Computed values

MgNiO2 (space group P4/mmm) was studied in r2SCAN, where its D_calc equals 5.24 g/cm3, its energy relative to the most stable decomposition products equals -11 meV/atom and its cohesive energy (E_coh) equals 5.10 eV atom⁻¹.